Within DD-PBE0 on HSE06 geometries, a Ta–Sn defect pair (Ta(Hf)–Sn(Hf)) in monoclinic HfO₂ (space group P2₁/c, No. 14) (charge 0, spin 1/2, about C1 symmetry, nucleus: Ta with 7 O at 1.92 to 2.21 Å, part of the defect, 3.45 Å from the atom with the most spin) (remark: transition-metal guests' couplings missed their lab check; this charge is never the stable one; much of the isotropic part may be the PAW potential's error; the PAW potential made test molecules' isotropic parts too large; the orbital term is left out, and may be large; the isotropic part lacks core polarization) is found to have an isotropic hyperfine interaction parameter for tantalum-181 of -76.8 MHz. Within PBEsol on HSE06 geometries, Ta on the Ga site (Ta(Ga)) in GaN (charge +1, spin 1/2, about Cs symmetry, nucleus: Ta with 4 N at 1.98 to 2.05 Å, part of the defect and with the most spin) (remark: transition-metal guests' couplings missed their lab check; much of the isotropic part may be the PAW potential's error; the PAW potential made test molecules' isotropic parts too large; the orbital term is left out, and may be large; the isotropic part lacks core polarization) is found to have an isotropic hyperfine interaction parameter for tantalum-181 of -125 MHz.